Calculated properties

At the HSE06 level, Si 2p3/2 in wurtzite-stannite Cu₂HgSiS₄ shows a core-level binding energy referenced to the VBM of 100.50 eV.
At the HSE06 level, Ba 3d5/2 in cubic perovskite BTO shows a core-level binding energy referenced to the VBM of 772.23 eV.
At the HSE06 level, Ga 2p3/2 in Gd₃GaO₆ in Cmc2₁ shows a core-level binding energy referenced to the VBM of 1111.77 eV.
At the r2SCAN level, P 2p in chalcopyrite cadmium germanium phosphide (reference: CoP, in space group 62) shows a core-level binding energy referenced to the VBM of 128.08 eV, a core-level ΔEb of -1.42 eV, a core-level shift in the initial-state approximation of -1.75 eV and a screening contribution to the core-level shift of 0.33 eV.